Computed values

Ti2CuAl in P21/m by EAM (force field) (remark: doubtful: it relaxed to a cell whose proportions differ from the given one's by over 8%) => volume 16.0 A^3/atom
yttrium scandium aluminum nitride (Y<sub>2</sub>Sc<sub>3</sub>AlN<sub>6</sub>) in C2, no. 5, neutral Vac<sub>Al</sub>, cell size N<sub>atoms</sub> = 48 by HSE (remark: doubtful: the moment doesn't fit the electron count, so bands are partly filled on this k-mesh) => calculated maximum bandgap in the neighbourhood of the Fermi energy 1.135 eV, calculated HOMO-LUMO energy gap ΔE<sub>HL</sub> 0.000 eV, total spin magnetic moment of the cell 2 Bohr magnetons, largest on-site spin moment 0.580 Bohr magnetons